DFT results

At the r²SCAN+rVV10 with HSE06 band edges level, an Au (111) contact to Ba2CaWO6 (101), lattice match 3 (remark: this method failed a lab check: a barrier's change between two metals on one substrate) shows an n-type Schottky barrier of 3.48 eV and a p-type Schottky barrier of 0.762 eV.
According to r²SCAN+rVV10 with HSE06 band edges, an Al (100) contact to InGaAs2 (100) [zincblende (110)], lattice match 3 (remark: this method failed a lab check: a barrier's change between two metals on one substrate) has an n-type Schottky barrier of -0.238 eV and a p-type Schottky barrier of 0.797 eV.